{"compound": "NbSi2 (niobium silicide)", "space_group": "No. 63", "system": "(001) biaxial strain, ε = -1.2%", "method": "MACE-MPA-0 (machine-learned potential)", "energy difference ΔE with respect to the unstrained lattice [meV/atom]": 2.829, "mean in-plane normal stress in the tension-positive convention [GPa]": -2.540}
{"compound": "intermetallic Y2ZnAl", "space_group": "No. 225", "method": "DFT-LDA", "remark": "doubtful: it includes the strain energy of another functional's geometry", "formation energy [eV/atom]": -0.40}
{"compound": "Sn2Ge4Se2TeS3", "space_group": "Cm", "method": "r2SCAN meta-GGA", "remark": "doubtful: it relaxed to a cell whose proportions differ from the given one's by over 8%", "formation energy [eV/atom]": -0.21}
{"compound": "ScCu2Sn3", "space_group": "P6/mmm", "method": "r2SCAN meta-GGA", "N(E) within ~0.2 eV of E_F [states/eV per atom]": 0.619}
{"compound": "TiFe4S4 (titanium iron sulfide)", "space_group": "No. 87", "method": "DFT (PBEsol)", "N(E) within ~0.4 eV of E_F [states/eV per atom]": 0.829, "degree of spin polarisation around E_F [%]": -21.04, "second-order elastic constant C11 [GPa]": 116.9, "second-order elastic constant C12 [GPa]": 121.1, "second-order elastic constant C13 [GPa]": 87.84, "second-order elastic constant C33 [GPa]": 240.5}
{"compound": "Ge5Pb2Si3", "space_group": "No. 160", "method": "MS2", "remark": "doubtful: it includes the strain energy of another functional's geometry", "formation energy [eV/atom]": 0.25}
{"compound": "intermetallic Mn2Ru4Al3In3", "space_group": "No. 139", "system": "in the unit cell of Mn2Fe4Al3In3", "method": "PBEsol+DMFT", "maximum dynamically screened moment of a d shell in the paramagnetic state [μB]": 3.300, "largest instantaneous d-shell moment m_inst [μB]": 3.480}
{"compound": "intermetallic MoAl5", "space_group": "No. 189", "experiment": "MoAl5 (phase not stated): density = 3.981 g/cm³ (X-ray)", "method": "r2SCAN meta-GGA", "calculated density [g/cc]": 4.181, "nearest-neighbor distance averaged over all atoms [Å]": 2.712, "a-axis lattice constant [Å]": 4.773, "c [Å]": 4.647, "average Mo-site bond length (12 nearest neighbors) [Å]": 2.772}
{"compound": "intermetallic NbFeNiIn", "space_group": "No. 44", "method": "r2SCAN meta-GGA", "calculated density [g/cc]": 9.051, "nearest-neighbor distance averaged over all atoms [Å]": 2.678, "average distance d_avg from In to the 8 nearest atoms [Å]": 2.678}
{"compound": "intermetallic Sr6Ag3AlSn2", "space_group": "No. 5", "method": "HSE06 hybrid DFT", "calculated bandgap [eV]": 0.00}
{"compound": "In5GaP6 (indium gallium phosphide)", "space_group": "No. 115", "method": "HSE06 hybrid DFT", "calculated bandgap [eV]": 1.53}
{"compound": "PdB (palladium boride)", "space_group": "No. 63", "method": "DFT (PBEsol)", "bulk elastic modulus [GPa]": 241}
{"compound": "Mg5S4Se", "space_group": "No. 160", "method": "HSE06 hybrid DFT", "lowest q = 0 optical phonon frequency ν_opt (minus sign if imaginary) [cm-1]": 45.12}
{"compound": "intermetallic VIr2Zn", "space_group": "No. 123", "method": "HSE06 hybrid DFT", "cell volume per atom [Å^3/atom]": 13.7}
{"compound": "intermetallic ScRhPdCd", "space_group": "No. 216", "method": "PET-OMat-S (machine-learned potential)", "cell volume per atom [Å^3/atom]": 17.2}
{"compound": "6H-CSi", "space_group": "No. 186", "system": "(0001) biaxial strain, ε = +2.4%", "experiment": "unstrained CSi (6H, P63mc): a = 3.078, c = 15.102 Å (X-ray diffraction); unstrained CSi (α (6H), P63mc): density = 3.2 g/cm³", "method": "r2SCAN meta-GGA", "a-axis lattice constant [Å]": 3.151, "c [Å]": 15.04, "calculated density [g/cc]": 3.087, "nearest-neighbor distance averaged over all atoms [Å]": 1.893, "smallest first-neighbour distance of carbon [Å]": 1.891, "longest C–X distance (X = first-shell neighbor) [Å]": 1.922}
{"compound": "HgMgSSe2Zn", "space_group": "No. 9", "method": "r2SCAN meta-GGA", "calculated bandgap [eV]": 1.37}
{"compound": "FN3O2S", "space_group": "No. 9", "system": "under 0.5 GPa", "method": "DFT-LDA", "cell volume per atom [Å^3/atom]": 12.6}
{"compound": "intermetallic Ba2IrCu", "space_group": "No. 160", "method": "SOGGA11", "remark": "doubtful", "Fermi velocity averaged over the Fermi surface [10⁵ m/s]": 2.294}
{"compound": "CdCo3O4 (cadmium cobalt oxide)", "space_group": "No. 160", "method": "r2SCAN meta-GGA", "remark": "not the ground state", "cell volume per atom [Å^3/atom]": 12.7}
{"compound": "BaVPO6", "space_group": "P312", "system": "on the lattice of BaVAsO6", "method": "r2SCAN meta-GGA", "nearest-neighbor distance averaged over all atoms [Å]": 1.867, "average P-site bond length (6 nearest neighbors) [Å]": 1.738}
{"compound": "intermetallic HfPdGa2", "space_group": "No. 123", "method": "SevenNet-0 (machine-learned potential)", "second-order elastic constant C44 [GPa]": 46.58, "isotropic Poisson ratio (VRH)": 0.374, "polycrystalline longitudinal sound velocity [km s⁻¹]": 4.014, "polycrystalline transverse sound velocity [km s⁻¹]": 1.799, "Debye temperature from elastic constants [K]": 236.0}
{"compound": "GeSi2Sn", "space_group": "No. 42", "system": "+1% [001] uniaxial strain", "method": "PET-OMat-S (machine-learned potential)", "cell volume per atom [Å^3/atom]": 26.2}
{"compound": "intermetallic Sc2FeRuIn2", "space_group": "No. 38", "system": "+1.2% [100] uniaxial strain", "method": "SOGGA", "lowest q = 0 optical phonon frequency ν_opt (minus sign if imaginary) [cm-1]": 110.3}
{"compound": "Na2ThAs2 (sodium thorium arsenide)", "space_group": "No. 164", "system": "in the unit cell of Na2ThP2", "method": "DFT (PBEsol)", "ε_s": 20.3}
{"compound": "α-MoTe2", "system": "+2.25% [1-100] uniaxial strain", "experiment": "MoTe2 (P63/mmc): band gap = 1.04 eV (unstrained, layered flake in photodetector)", "method": "r²SCAN+rVV10", "calculated bandgap [eV]": 0.80}
{"compound": "GeO4Pb2", "space_group": "No. 1", "method": "r²SCAN+rVV10", "lowest q = 0 optical phonon frequency ν_opt (minus sign if imaginary) [cm-1]": 52.38}
{"compound": "intermetallic TiRhCuSn", "space_group": "No. 216", "method": "optB88-vdW", "lowest q = 0 optical phonon frequency ν_opt (minus sign if imaginary) [cm-1]": 118.1}
{"compound": "SrSnO3", "space_group": "R-3", "method": "r²SCAN+D3(BJ)-ATM", "formation energy [eV/atom]": -2.47}
{"compound": "intermetallic Mg3Pd4Zn2", "space_group": "No. 164", "method": "DFT (PBEsol)", "N(E) within ~0.2 eV of E_F [states/eV per atom]": 0.314}
{"compound": "intermetallic Ca5Pd", "space_group": "No. 189", "method": "r2SCAN meta-GGA", "lowest q = 0 optical phonon frequency ν_opt (minus sign if imaginary) [cm-1]": -41.92}
{"compound": "Al3Zn5P4", "space_group": "Cm", "method": "DFT (PBEsol)", "polycrystalline transverse sound velocity [km s⁻¹]": 2.717, "Debye temperature from elastic constants [K]": 359.7}